DFT results

WCrN2 (No. 8) by HSE06 -> maximum site-projected spin moment 3.188 μB
Ag2Ni2TeO6 (C2/m) by HSE12s -> maximum site-projected spin moment 1.745 μB
ErSb2O4Cl (No. 123) by PBEsol -> maximum site-projected spin moment 2.833 μB
KCrSe2 (R-3m) by WC -> maximum site-projected spin moment 2.810 μB, E_MAE (easy axis > 0) 0.011 meV per atom, magnetocrystalline anisotropy energy density (positive for an easy axis) 0.077 MJ/m³, orbital contribution to the magnetic moment of the most magnetic element -0.001 μB
BiRuBa2O6 (No. 225) by r2SCAN+rVV10 (remark: not the ground state) -> maximum site-projected spin moment 2.101 μB
IrAgCuBr6 (No. 146), under biaxial strain of +2.4% in the (0001) plane, other dimensions fixed by HSE06+D3(BJ) -> maximum site-projected spin moment 0.347 μB
BeMnSe2 (No. 122), constrained to the MgBeSe2 lattice by BEEF-vdW -> maximum site-projected spin moment 4.352 μB
BiNdSbO4Br (No. 139), constrained to the NdBiSbO4I lattice by HSE06 -> maximum site-projected spin moment 2.829 μB
C20H14MnO10 (P-1) by r2SCAN -> maximum site-projected spin moment 4.340 μB
C4H12Cl2CoN20 (No. 104), external pressure of 16 GPa by HSE06 -> maximum site-projected spin moment 0.872 μB
IrCdF6 (No. 148), constrained to the HgIrF6 lattice by HSE06 -> maximum site-projected spin moment 0.632 μB
ordered VZrS2.5Se1.5 (No. 6) by HSE06+D3(BJ) -> maximum site-projected spin moment 1.606 μB
γ-MnS (No. 186), external pressure of 6 GPa by HSE12s (remark: not the ground state) -> maximum site-projected spin moment 3.295 μB; vs expt.: MnS (wurtzite, P63mc) at ambient pressure: ordered moment = 5 μB (for Mn)
MnK3O4 (No. 121) by PBEsol+SOC -> maximum site-projected spin moment 1.581 μB, magnitude of the largest atomic orbital magnetic moment 0.033 μB
matlockite-type GdOCl, +1.5% strain applied along the [001] axis by r2SCAN -> maximum site-projected spin moment 6.754 μB, ΔE vs. the undeformed cell 0.437 meV per atom, tension-positive uniaxial stress 0.695 GPa
SnFe3Cs2F12 (No. 166) by PBE+U -> maximum site-projected spin moment 3.790 μB